Computed values

amorphous Al2O3 with 7.2 OH per nm², reaction Mo(C6H6)2 → Mo(C6H6)* + C6H6 at a full inhibitor layer of acetic acid (bound by AcOH + OH* → C2H3O2* + H2O; 5.4 per nm²), less one molecule per cell,, 1.11 nm² cell
functional: rev-vdW-DF2//r2SCAN+rVV10
remark: not checked against measurements; a lower path may exist; a structure isn't fully relaxed; an unconfirmed saddle; one patch of a glass that a learned potential made; the reference layer relaxed to a lower form; the slab has a lower form
transition-state energy relative to the separated reactants: 1.14 eV
ΔE‡ shift of the TS level by the inhibitor (inhibited − uninhibited, best site on each): 0.08 eV

amorphous Si3N4 surface with 4.3 NH2 nm⁻² and 4.3 NH nm⁻², reaction Mo(CO)6 → Mo(CO)5* + CO at a full inhibitor layer of pivalic acid (bound by tBuCOOH + NH2* → C5H9O2* + NH3; 3.4 per nm²), 1.16 nm² cell
functional: r2SCAN+rVV10
remark: not checked against measurements; from a constrained structure, not a true saddle; its edge-sharing tetrahedra may be unusually reactive; one patch of a glass that a learned potential made; the slab has a lower form
transition-state energy relative to the separated reactants: 5.50 eV
surface reaction barrier starting from the adsorbed state: 5.87 eV
ΔE‡ shift of the TS level by the inhibitor (inhibited − uninhibited, best site on each): 4.96 eV

amorphous SiO2 with 4.1 OH/nm², reaction O-H* + MoO2Cl2 → O-MoO2Cl* + HCl at a full inhibitor layer of (dimethylamino)trimethylsilane (bound by SiMe3(NMe2) + H* → SiC3H9* + C2H7N; 2.8 per nm²), less one molecule per cell,, 1.45 nm² cell
functional: r2SCAN+rVV10
remark: not checked against measurements; one patch of a glass that a learned potential made; the slab has a lower form
transition-state energy relative to the separated reactants: 0.29 eV
surface reaction barrier starting from the adsorbed state: 0.80 eV
reaction energy before product desorption, relative to the separated reactants: -0.15 eV
reaction energy from the separated reactants to the separated products: 0.21 eV

amorphous HfO2 with 6.7 OH per nm², reaction O-H* + HfCp(NMe2)3 → O-Hf(C5H5)(NMe2)2* + HNMe2 (HfCp(NMe2)3 = (cyclopentadienyl)tris(dimethylamido)hafnium) at a full inhibitor layer of ethanethiol (bound by EtSH + OH* → C2H5S* + H2O; 3.3 per nm²), less one molecule per cell,, 1.19 nm² cell
functional: HSE06-D3(BJ)//r2SCAN+rVV10
remark: not checked against measurements; a lower path may exist; one patch of a glass that a learned potential made
transition-state energy relative to the separated reactants: 0.00 eV
surface reaction barrier starting from the adsorbed state: 1.46 eV
ΔE‡ shift of the TS level by the inhibitor (inhibited − uninhibited, best site on each): 1.74 eV

clean (0001) surface of ruthenium, reaction Ru(tmm)(CO)3 → Ru(tmm)(CO)2* + CO* (Ru(tmm)(CO)3 = tricarbonyl(trimethylenemethane)ruthenium) at a full inhibitor layer of 1,2,4-triazole (bound by triazole → C2H3N3*; 3.8 per nm²), 1.57 nm² cell
functional: rev-vdW-DF2//r2SCAN+rVV10
remark: not checked against measurements; an unconfirmed saddle; the inhibitors move aside, over an unknown barrier
transition-state energy relative to the separated reactants: 0.46 eV
surface reaction barrier starting from the adsorbed state: 1.03 eV
ΔE‡ shift of the TS level by the inhibitor (inhibited − uninhibited, best site on each): 3.79 eV

clean (110) surface of tungsten, reaction Mo(CO)6 → Mo(CO)5* + CO* at a full inhibitor layer of octylphosphonic acid (bound by OctPO3H2 → PC8H18O3* + ½ H2; 5.4 per nm²), less one molecule per cell,, 1.48 nm² cell
functional: r2SCAN+rVV10
remark: not checked against measurements; the inhibitors move aside, over an unknown barrier; the reference layer relaxed to a lower form; the top may be a constrained point on the way into the layer
transition-state energy relative to the separated reactants: 3.67 eV
ΔE‡ shift of the TS level by the inhibitor (inhibited − uninhibited, best site on each): 9.27 eV

bare Cu(111), reaction Ru(dmbd)(CO)3 → Ru(CO)3* + dmbd* (Ru(dmbd)(CO)3 = tricarbonyl(2,3-dimethylbutadiene)ruthenium) at a full inhibitor layer of butylphosphonic acid (bound by BuPO3H2 → PC4H10O3* + ½ H2; 5.4 per nm²), 1.48 nm² cell
functional: r2SCAN+rVV10
remark: not checked against measurements; a surface atom is drawn up, over an unknown barrier; its electronic state is in doubt; the top may be a constrained point on the way into the layer
transition-state energy relative to the separated reactants: 3.40 eV

W native oxide, modeled as a-WO3 with 4.1 OH/nm², reaction [C4H10O3P]* + Ru(tmm)(CO)3 → [C4H10O3P]Ru(tmm)(CO)2* + CO (Ru(tmm)(CO)3 = tricarbonyl(trimethylenemethane)ruthenium) at a full inhibitor layer of butylphosphonic acid (bound by BuPO3H2 + OH* → PC4H10O3* + H2O; 1.4 per nm²), 1.46 nm² cell
functional: HSE06-D3(BJ)//r2SCAN+rVV10
remark: not checked against measurements; from a constrained structure, not a true saddle; its electronic state is in doubt; may be too low, as electrons probably enter the slab's coarsely sampled conduction band; one patch of a glass that a learned potential made
transition-state energy relative to the separated reactants: 1.68 eV
surface reaction barrier starting from the adsorbed state: 2.51 eV